DFT results

At the an index that was given by hand level, Bi$_2$S$_4$Sn (space group R$\bar{3}$m, #166) (gap: HSE06, wavelength: 365, period: 100, width: 30, height: 150) (remark: with an index that was given by hand) shows a wire-grid polarizer transmittance at 365 nm of 58 %, a film refractive index at 365 nm of 4.03 and a film extinction coefficient at 365 nm of 2.50.